Crystal & Symmetry & Case & Method & Remark & Result & measured \\
\hline
Hf2Ni4ZnGa & P-3m1 & +0.8% uniaxial strain along [1-100] & r²SCAN & - & 589 nm reflectivity 47.17 %; RI at 589 nm 2.614; k (589 nm) 2.595; RI at 193 nm 1.401; k (193 nm) 2.230 & - \\
Au2CdSiS3Te & Cm & - & B3LYP & - & calculated VBM–CBM gap 1.33 eV & - \\
BaCuF6 & R-3m & - & r²SCAN & - & calculated VBM–CBM gap 0.00 eV & - \\
Hf4InGaC2 & R-3m & - & vdW-DF & - & density of electronic states g(E) within roughly 0.2 eV on either side of the Fermi level 0.267 states/eV per atom & - \\
AlB2-type NbB2 & P6/mmm & - & PET-OMat-S (machine-learned potential) & - & polycrystalline shear modulus in the Voigt-Reuss-Hill approximation 203.0 GPa; E_Hill 484.3 GPa; elastic stiffness c11 563.9 GPa; elastic stiffness c12 87.63 GPa; elastic stiffness c13 165.8 GPa; elastic stiffness c33 407.5 GPa & Young's modulus 630 GPa \\
CsHgNO3Cl2 & P63/mmc & - & GGA-PBEsol & - & volume 21.7 Å3/atom & - \\
ReTi2S2Se4 & P3m1 & - & rev-vdW-DF2 & - & volume 21.1 Å3/atom & - \\
BiInF6 & P-3 & - & HSE & doubtful: it relaxed to a cell whose proportions differ from the given one's by over 8% & volume 19.2 Å3/atom & - \\
MoCoPt2 & Pmm2 & spins up-up-down-down & GGA-PBEsol & - & mean nearest-neighbor separation 2.664 Å & - \\
Mg2NiO4 & Imma & - & PBEsol+DMFT & - & calculated VBM–CBM gap 0.87 eV & - \\
Cu3TaS3Te & R3m & - & GGA-PBEsol & - & polycrystalline shear modulus in the Voigt-Reuss-Hill approximation 28.14 GPa; E_Hill 69.79 GPa; elastic stiffness c11 77.24 GPa; elastic stiffness c12 22.34 GPa; elastic stiffness c13 32.00 GPa & - \\
Mn3NP & Cmcm & - & r²SCAN & doubtful & bulk modulus B0 118 GPa & - \\
Ca2TiO4 & P4122 & - & HSEsol & - & calculated lowest direct bandgap 4.868 eV & - \\
TiSiC2 & R3m & - & r²SCAN+rVV10 & - & volume 10.8 Å3/atom & - \\
TaMoRuCo5 & Pmm2 & - & SevenNet-0 (machine-learned potential) & - & polycrystalline shear modulus in the Voigt-Reuss-Hill approximation 57.74 GPa; E_Hill 160.7 GPa; polycrystalline Poisson's ratio ν (Hill average) 0.392; polycrystalline P-wave velocity 5.383 km/s; transverse wave speed cT in a polycrystalline solid 2.269 km/s; θD^el 329.6 K & - \\
MgZn3S2Se2 & Pmm2 & - & HSE12s & - & calculated lowest direct bandgap 3.019 eV; polycrystalline shear modulus in the Voigt-Reuss-Hill approximation 27.85 GPa; E_Hill 73.17 GPa; polycrystalline Poisson's ratio ν (Hill average) 0.314; polycrystalline P-wave velocity 4.980 km/s; transverse wave speed cT in a polycrystalline solid 2.595 km/s & - \\
Y4GaInN6 & C2/m & - & GGA-PBEsol & - & volume 13.3 Å3/atom & - \\
InMnAu2 & Fm-3m & in the unit cell of MgMnAu2 & LDA & - & density of electronic states g(E) within roughly 0.2 eV on either side of the Fermi level 0.381 states/eV per atom; mean Fermi velocity ⟨vF⟩ 8.093 10⁵ m/s; spin polarisation of the electronic states near the Fermi level -18.87 %; largest local spin magnetic moment μ_spin 3.577 μ_B & - \\
Sc4FeCo3 & P4/mmm & - & PBEsol+SOC & - & magnetization M 0.03 Bohr magnetons per atom & - \\
YTi3N4 & P63/mmc & - & HSE12s & - & bulk modulus B0 277 GPa & - \\
Ba2Ag4CuGe3 & P-4m2 & +1.5% biaxial strain in the (001) plane, other dimensions held & GGA-PBEsol & - & strain-induced change in total energy 4.346 meV per atom; mean in-plane stress σ∥ (positive = tensile) 2.064 GPa & - \\
CaCu2Sn2 & Cmcm & - & HSEsol+SOC & doubtful: it includes the strain energy of another functional's geometry & ΔE (vs. C2/m phase) 43.39 meV per atom & - \\
AgAuCaO2 & C2/c & - & r²SCAN & - & average distance from the Ca site to its 4 nearest neighbors 2.289 Å & - \\
Ba2RuZnO6 & Fm-3m & - & r²SCAN+D3(BJ)-ATM & not the ground state & magnetization M 0.20 Bohr magnetons per atom & - \\
Sn4GeSiC2 & Pm & ε_[100] = +1.5%, uniaxial & rMS-RPBEl & - & density of electronic states g(E) within roughly 0.2 eV on either side of the Fermi level 0.210 states/eV per atom & - \\
NaUS4 & R-3m & - & GGA-PBEsol & - & bulk modulus B0 41 GPa & - \\
Sc2TaC2 & C2/c & biaxially strained by -3% in the (001) plane & r²SCAN+SOC & - & volume 13.9 Å3/atom & - \\
Co3Ag3Cu & Cm & - & MACE-MPA-0 (machine-learned potential) & without LO-TO splitting & highest-frequency Γ mode without LO–TO splitting 202 cm-1 & - \\
InGa3Tl4Se8 & P3m1 & biaxially strained by +0.5% in the (0001) plane & r²SCAN+D3(BJ) & - & strain-induced change in total energy 0.326 meV per atom; mean in-plane stress σ∥ (positive = tensile) 0.408 GPa & - \\
TaNi7 & Fm-3m & ε_[110] = +3%, uniaxial & PBEsol+SOC & - & magnetization M 0.10 Bohr magnetons per atom & - \\
chalcopyrite ZnSnP2 & - & biaxially strained by -1% in the (001) plane & r²SCAN & - & calculated VBM–CBM gap 1.28 eV & unstrained ZnSnP2 (I-42d): band gap 1.66 eV (298 K, direct) \\
GaSbO4 & C2/m & +1.5% shear strain between [010] and [001] & evGW@r²SCAN & - & calculated VBM–CBM gap 4.37 eV & - \\